Computed values

HSE06 hybrid DFT run on Ta-W-Mn compound Ta3WMn2, (101)-oriented film, parent-cubic {310} orientation, thickness of about 12 Å, with replacement of the outermost manganese by chromium finished: theoretical band gap = 0.00 eV
GGA-PBEsol run on Ge5Si2C (Pm), Al atom occupying a Ge lattice site (site 4 of 5), 10% Al doping finished: density of states within about 0.4 eV of the Fermi level = 0.196 states/eV per atom